| crystal | symmetry | method | bulk elastic modulus [GPa] |
|---|---|---|---|
| Ag3Te4V | P-43m | vdW-DF | 18 |